Task: estimate the r2SCAN result for a substitutional aluminum impurity at the silicon site (site 1 of 4) in monoclinic ordered Hf₀.₂₅Ti₀.₇₅Si (space group Pm) (6.25% Al-doped).
Answer: average DOS within approximately ±0.4 eV of the Fermi level 0.377 states/eV per atom

When Pt (Fm-3m) is measured, the plasma energy is 6.6 eV (300 K, infrared Drude fit).
Task: estimate the PBEsol result for Pt (space group Fm-3m).
Answer: average DOS within approximately ±0.4 eV of the Fermi level 1.494 states/eV per atom, polarization-averaged intraband plasma energy 8.875 eV and (ρλ)_avg over directions 3.455 10⁻¹⁶ Ω m²

Q: What does PBE give for a neutral germanium vacancy defect (site 1 of 2) in hexagonal FeGe (supercell size: 36 atoms)?
A: The average DOS within approximately ±0.4 eV of the Fermi level is 0.761 states/eV per atom, the spin polarization around the Fermi energy is -49.31 %, the total spin magnetic moment of the cell is 26.31 μB and the largest local magnetic moment (spin contribution) is 1.735 μB.

Task: estimate the PBE+D3(BJ) result for a neutral N interstitial in Cu2Sb (space group P4/nmm) (24-atom cell).
Answer: average DOS within approximately ±0.4 eV of the Fermi level 0.328 states/eV per atom

Task: estimate the PBEsol result for a neutral Ti-on-Ni antisite in Ti2MoNi (space group Fm-3m) (32-atom cell).
Answer: average DOS within approximately ±0.4 eV of the Fermi level 0.763 states/eV per atom

Q: What does PBE give for tetragonal intermetallic Fe₂Ni (space group I4/mmm)?
A: The average DOS within approximately ±0.4 eV of the Fermi level is 0.862 states/eV per atom, the spin polarization around the Fermi energy is -26.84 % and the largest local magnetic moment (spin contribution) is 2.563 μB.

Task: estimate the PBE result for In substituting for Si in WSi2 (space group Immm) (under -0.5% of biaxial strain in the (100) plane, 1 in 18).
Answer: average DOS within approximately ±0.4 eV of the Fermi level 0.168 states/eV per atom

Task: estimate the PBEsol result for B substituting for C in Ti3AlC2 (space group P63/mmc) (25% B).
Answer: average DOS within approximately ±0.4 eV of the Fermi level 0.460 states/eV per atom